Task: estimate the r2SCAN+rVV10 result for a gain peak (mostly the O-H stretch of weakly hydrogen-bonded OH bonded to Ge; the lower in wavenumber of 2 such) in the infrared difference spectrum (after less before, reacting groups only, field normal to the surface, 20 cm-1 line width) of the step O-H* + SiMe3(NMe2) → O-SiMe3* + HNMe2 on Ge(100)-(2×1), with one OH and one H on each dimer, and every OH on the same side of the row (1.3 nm² cell) (remark: not checked against measurements; the product may have lower forms).
Answer: increase in I$_{IR}$ per cell, reported as one line of the same peak amplitude 6.5 km/mol

Task: estimate the HSE06 result for an O vacancy occupied by a single H atom in amorphous In-Ga-Mg-O (In:Ga:Mg = 1:1:1) (averaged across sites, E$_{F}$ at the CBM, relative to half the O$_{2}$ and half the H$_{2}$ energies) (remark: a learned potential made the glass; not checked against measurements).
Answer: E$_{f}$ (q = +1) 3.62 eV

Q: What does r2SCAN on HSE06 geometries give for the nitrogen-silicon pair (N$_\text{O}$–Si$_\text{Al}$) in θ-Al$_{2}$O$_{3}$ (#12) (charge +1, spin 1/2, on the Al site with 4 O at a mean 1.77 Å and the O site with 3 Al at a mean 1.79 Å, about C1 symmetry, nucleus: Al with 3 O at 1.74 to 1.78 Å and 1 N at 1.86 Å, 1.86 Å from the atom with the most spin)?
A: The ²⁷Al nuclear quadrupole coupling constant (NQCC) is 6.65 MHz and the atomic spin population (Voronoi partitioning) is -0.001 electrons.

Task: estimate the harmonic transition-state theory on rev-vdW-DF2 result for the reaction Ru(Me-amd)2(CO)2* → Ru(CH3NC(CH3)NCH2)(Me-amd)(CO)2* + H* on Ru(0001) precovered with 12.6 Si per nm² (1.59 nm² cell, Me-amd: N,N'-dimethylacetamidinate) (remark: this method missed its lab check on clean surfaces' barriers; the layer has a lower arrangement that the search missed; the surface itself rearranges; the search may have missed a lower arrangement of the layer).
Answer: common logarithm of the reaction probability per molecule striking the surface from the gas at 300 °C -3.7

Q: What does ωB97M-V/SMD//B3LYP-D4 give for the intermediate in the aqueous cleavage of the Ga-N bond of Ga(OH)F(H2O)-NHGa(OH)2(H2O) (a cluster model of GaN) by HCl (3 further explicit waters, etchant at 1 mol/L, its parts already together, a path on which the metal first binds the new group; at this point: with the bond whole and a new group other than water on the metal)?
A: The Ga-N WBO (bond to leaving group) is 0.55, the intrinsic atomic orbital (IAO) charge on the Ga center is 1.26 e, the charge of the departing N atom in the intrinsic atomic orbital basis is -0.95 e and the Wiberg bond order of the new Ga–Cl bond is 0.85.

Task: estimate the r2SCAN result for an O atom (bonded to 4 In; 3.57 Å from the defect) at interstitial H (charge -1; as a hydroxyl; nearest metals Zn at 2.2 Å, In at 2.3 Å, In at 2.4 Å, In at 2.6 Å and Zn at 2.7 Å) in amorphous indium-zinc oxide (2:1 In:Zn) (remark: not checked against measurements; a learned potential made the glass; it may ionize in a larger cell; metals trap two of the electrons, and in HSE06 such forms are almost never as stable as charge +1; includes a lasting rearrangement of the glass; without the cell's charged background, about 0.2 eV higher per unit of positive charge; with the core hole its sign may differ).
Answer: O 1s BE shift (initial state only) vs. mean O BE of the defect-free film 0.27 eV and initial-state oxygen 1s core-electron binding energy minus that of the same atom without the defect 0.11 eV

Task: estimate the DD-PBE0 on HSE06 geometries result for B on Si's site next to Zr on Si's site in alpha-quartz SiO2 (P3221) (charge 0, spin 1/2, about C1 symmetry, nucleus: Zr with 5 O at 1.91 to 2.84 Å, part of the defect, 2.06 Å from the atom with the most spin) (remark: the isotropic part lacks core polarization).
Answer: Zr-91 spin-dipolar hyperfine constant A$_{dip}$ (A∥ = A$_{iso}$ + 2A_dip) -5.19 MHz

Q: What does r2SCAN-D4//ωB97X-D3(BJ) give for the gas-phase ion-pair formation e⁻ + PhNMe2 → Ph⁻ + NMe2⁺ (rearranged) + e⁻ (parent molecule: N,N-dimethylaniline) (remark: not checked against measurements)?
A: The 0 K thermochemical threshold energy is 8.79 eV.

Q: What does r2SCAN on HSE06 geometries give for the calcium-nitrogen pair (Ca$_\text{Hf}$–N$_\text{O}$) in monoclinic HfO$_{2}$ (charge 0, spin 1/2, on the O site with 3 Hf at a mean 2.08 Å, about C1 symmetry, nucleus: N with 1 O at 1.37 Å, 2 Hf at 2.28 to 2.40 Å and 1 Ca at 2.43 Å, part of the defect and with the most spin)?
A: The ¹⁴N quadrupole coupling constant e²qQ/h is -6.52 MHz and the atomic spin population (Voronoi partitioning) is 0.703 electrons.

Task: estimate the HISS result for the N-for-O substitution in amorphous In-Zn oxide with 5 In to every 1 Zn (site: O, original coordination: 3 In (2.04, 2.07, 2.11 Å), Fermi level: CBM, reference states: ½N$_{2}$ and ½O$_{2}$) (remark: a learned potential made the glass; not checked against measurements, and a related check on crystals missed; one site in one model; includes a lasting rearrangement of the glass).
Answer: E$_{f}$ (q = -1) 4.89 eV

Task: estimate the r2SCAN+rVV10//rev-vdW-DF2 result for the reaction HCHO* → CH2* + O* on Rh(111) precovered with 11.9 F per nm² (1.01 nm² cell) (remark: the same calculation in rev-vdW-DF2 missed its lab check on clean surfaces' barriers; the barrier may be too high, as the path starts above the reactants' lowest state; the layer rearranges into a higher form than its reference, and a lower one may exist; the slab's lower magnetic state isn't used).
Answer: activation energy from the adsorbed reactant 2.93 eV, activation barrier for the back reaction starting from separately adsorbed products 1.74 eV, TS energy vs. gas-phase reactant 1.50 eV and ΔE$_{TS}$ relative to the clean surface (gas-phase reference for both) 1.75 eV

Task: estimate the PBEsol (partly with r2SCAN force constants) + T-matrix and Boltzmann transport result for Rh on Ga's site in beta-Ga2O3 (C2/m) (octahedral Ga site, neutral, averaged over directions) (remark: the same calculation in r2SCAN missed its lab check).
Answer: lattice thermal conductivity (LTC) with 1 × 10^17 defects/cm^3 at T = 300 K 17.0 W/m·K, κ$_{ph}$ (T = 300 K, n$_{def}$ = 1 × 10¹⁸ cm⁻³) 17.0 W/m·K, lattice thermal conductivity (LTC) with 1 × 10^19 defects/cm^3 at T = 300 K 16.9 W/m·K, lattice thermal conductivity at 300 K for a defect concentration of 1 × 10²⁰ cm⁻³ 16.3 W/m·K and κ$_{L}$ at 300 K with 1 × 10²¹ defects/cm³ 13.0 W/m·K

Task: estimate the HSE06 ΔSCF on r2SCAN+rVV10 geometries result for a C atom (in C2H6N; bonded to 3 H and N; 1.7 Å above the adsorbate-free surface's top heavy atom) of reacted Ti(NMe2)4 (split into C6H18N3Ti (on N and Si) and C2H6N (on Si)) on bare (0001)-oriented β-Si$_{3}$N$_{4}$ surface (coverage = 0.67/nm2) (remark: not checked against measurements; the surface is metastable, as it has a lower form; other products may be lower).
Answer: C 1s binding energy shift with respect to C bonded to 3 H and N in gaseous tetrakis(dimethylamido)titanium, average of 8 such atoms -0.47 eV

Task: estimate the TASK result for a Ga vacancy near the interface of HfO2 on GaN(0001) (3.5 Å into the GaN from interface 1, the Ga face, (0001), of GaN against HfO2, at a site bonded to 4 N) (remark: one site in one model; shallow levels aren't counted; the defect moves or rebonds away from this site; includes a wider rearrangement of the stack).
Answer: energetically favoured charge state with E$_{F}$ at the top of the GaN valence band 3 e and stable charge state at the CBM of GaN -3 e

Q: What does optB88-vdW//rev-vdW-DF2 give for CH$_{3}$CH$_{2}$I* → CH$_{2}$CH$_{2}$I* + H* on Mo(110) precovered with 3.6 PF$_{3}$/nm² (lateral cell area: 1.12 nm²) (remark: not checked against measurements)?
A: The energy of reaction with all species adsorbed separately is -0.25 eV.

Q: What does RPBE on r2SCAN geometries give for vacancy-mediated potassium diffusion in Ti$_{2}$N (#136) (occupying the Ti lattice site, associated with a missing Ti atom) (remark: not checked against measurements; the host rearranges differently round the pair and the lone vacancy)?
A: The E$_{b}$(solute–vacancy), with E$_{b}$ > 0 for attraction is 1.38 eV.

Q: What does LAK on r2SCAN geometries give for an O atom (bonded to 3 Ga; to 1 In and 2 Ga without the defect; 3.91 Å from the defect) at an O vacancy holding one H (charge -1; as H on metal; the missing O was bonded to 3 In and 1 Ga; nearest metals Ga at 1.8 Å, In at 2.2 Å, In at 2.4 Å, In at 2.7 Å and Ga at 2.8 Å) in amorphous In-Ga oxide (In:Ga = 1:2) (remark: such values missed their lab check; a learned potential made the glass; metals trap two of the electrons, and in HSE06 such forms are almost never as stable as charge +1; includes a lasting rearrangement of the glass)?
A: The C_Q(¹⁷O) is 5.31 MHz.

Task: estimate the r2SCAN result for CdTe (#216) (under equibiaxial tensile strain in the (110) plane, relaxed along the normal).
Answer: lowest phonon frequency at 8% biaxial strain (small-supercell wavevectors, translational modes excluded, negative if imaginary) 0.94 THz and lowest phonon frequency at 10% biaxial strain (small-supercell wavevectors, translational modes excluded, negative if imaginary) 0.82 THz

Task: estimate the r2SCAN result for an O atom (bonded to 1 In and 2 Zn; 3.27 Å from the defect) at an O vacancy (charge +2; the missing O was bonded to 2 In, 1 Ga and 1 Zn; nearest metals Zn at 2.2 Å, In at 2.3 Å, In at 2.3 Å, Ga at 2.9 Å and Ga at 3.2 Å) in amorphous In-Ga-Zn oxide (In:Ga:Zn = 1:3:2) (remark: not checked against measurements; a learned potential made the glass; without the cell's charged background, about 0.2 eV higher per unit of positive charge; with the core hole its sign may differ).
Answer: O 1s BE shift (initial state only) vs. mean O BE of the defect-free film -0.55 eV and initial-state oxygen 1s core-electron binding energy minus that of the same atom without the defect 0.44 eV

Task: estimate the r2SCAN-D4//ωB97X-D3(BJ) result for the gas-phase formation of Ta(CH$_{3}$)F$_{4}$ and In(CH$_{3}$)$_{2}$F from TaF$_{5}$ and In(CH$_{3}$)$_{3}$ via ligand exchange (remark: not checked against measurements).
Answer: ΔH$_{rxn}$ at 298 K 44.2 kJ mol⁻¹

Task: estimate the ωB97X-D3(BJ) result for the complex of Al(C$_{2}$H$_{5}$)$_{3}$ with atomic chlorine that precedes the gas-phase abstraction yielding Al(C$_{2}$H$_{4}$)(C$_{2}$H$_{5}$)$_{2}$ and HCl (2S+1 = 2).
Answer: C–H separation for the bond that undergoes scission in the reaction 1.10 Å, C-H Mayer bond order (bond broken by the reaction) 0.96, Cl-H bond distance (bond that forms during the reaction) 3.13 Å and Cl-H MBO (bond formed on reaction) 0.00

Task: estimate the HSE06 result for a Si vacancy near the interface of nitrided SiO2 on Si0.75Ge0.25(110) strained to Si (in the Si$_{0.75}$Ge$_{0.25}$, 8.5 Å away from interface 1, site bonded to 3 germanium and 1 silicon atoms) (remark: one site in one model; this method missed its lab check).
Answer: trap energy E$_{T}$ − E$_{V}$ for the 0/-1 transition, with respect to the Si$_{0.75}$Ge$_{0.25}$ valence band 0.53 eV, (0/-1) charge transition level below the CBM of Si$_{0.75}$Ge$_{0.25}$ 0.37 eV, thermodynamic transition level ε(0/-1) relative to the valence band maximum of amorphous SiO$_{2}$ 4.29 eV, separation between the amorphous SiO$_{2}$ conduction-band edge and the 0/-1 trap level, E$_{C}$ − E$_{t}$ 3.18 eV, trap energy E$_{T}$ − E$_{V}$ for the -1/-2 transition, with respect to the Si$_{0.75}$Ge$_{0.25}$ valence band 0.80 eV and (-1/-2) charge transition level below the CBM of Si$_{0.75}$Ge$_{0.25}$ 0.09 eV

Q: What does DD-r2SCAN give for a silver-for-indium substitution (Ag$_\text{In}$) in bixbyite In$_{2}$O$_{3}$ (#206) (on In bonded to 6 O at 2.18 Å on average, magnetization 0 μB per cell at charge +2 and 1 μB per cell at charge +1) (remark: the host itself traps this carrier about as well)?
A: The double donor level (2+/+) above E$_{v}$ is 0.82 eV and the double donor level (2+/+) below E$_{c}$ is 2.70 eV.

Task: estimate the r2SCAN result for ZrAl$_{3}$ (#139) (D0₂₃ structure, uniaxial tension along [001], all other stresses relaxed).
Answer: frequency of the softest non-translational phonon mode in a small supercell under 10% tensile strain (negative values denote imaginary modes) 2.15 THz and frequency of the softest non-translational phonon mode in a small supercell under 12.5% tensile strain (negative values denote imaginary modes) 1.53 THz